First-principles data

crystal & system & functional & remark & ⁶⁷Zn quadrupole coupling constant (C_Q) [MHz] & quadrupole asymmetry parameter η \\
\hline
low-density non-crystalline InGaZnO4 (mass density 5.53 g/cm³) & Zn atom (bonded to 4 O; 2.78 Å from the defect) at an O vacancy (charge +2; the missing O was bonded to 1 In and 3 Zn; nearest metals Zn at 2.1 Å, In at 2.2 Å, Zn at 2.7 Å, Zn at 2.8 Å and Ga at 3.3 Å) & r2SCAN meta-GGA & such values missed their lab check; a learned potential made the glass & 17.9 & 0.36 \\